Within r2SCAN+SOC, the (001) surface of Ti2Ta2C3 (C2/m) (10.4 Å film) is found to have an E_surf of 2.38 J/m2.
Within HSE06, the SrAg2GaS4 (100) surface (I-42m, No. 121) (thickness t = 6.7 Å) (remark: doubtful: it includes the strain energy of another functional's geometry) is found to have an E_surf of 0.36 J/m2.
the ordered PbS0.25Se0.75 (010) surface (C2/m, No. 12) (thickness t = 8.6 Å) was studied in PBEsol, where its E_surf equals 0.36 J/m2.
the Sc2RuBi (110) surface (P4/mmm, No. 123) (thickness t = 9.2 Å) was studied in MACE-MPA-0 (machine-learned potential), where its E_surf equals 1.01 J/m2.